Simulation summary

The (001) surface of tetragonal Co4 P2 Zr1 (#136) (7.0 Å film) was studied in PBEsol, where its γ_surf equals 2.71 J m⁻².
Within r2SCAN, the (11-20) surface of rhombohedral Li1 Lu1 Te2 (#166) (18.9 Å film) is found to have a γ_surf of 0.64 J m⁻².